Computed values

Calculations on the gas-phase reaction Ag(NEtMe) → Ag + NEtMe with PBE0-D3(BJ) yield an Ag-L bond length in the reactant (L = leaving ligand, bound through N) of 2.069 Å, a total Wiberg-Mayer bond order to the leaving ligand of 0.76, a relaxed bond force constant k_relaxed for the bond that dissociates of 163 N/m, a QTAIM charge of the leaving ligand in the reactant of -0.39 e and an electronic dissociation energy to unrelaxed fragments of 113 kJ mol⁻¹.
Calculations on parallel-stacked bilayer H-MoTe2 (AbA BcB) (sites lettered from the bottom, anions in capitals, doped by two symmetric gates, carriers at 300 K, atoms held fixed, steps are vacuum above minus below, each extrapolated to the plane midway between the outermost atoms) with rev-vdW-DF2 (remark: the same calculation in r2SCAN+rVV10 missed its lab check) yield a ΔV at ne = 3×10¹³ cm⁻² of -28.5 mV.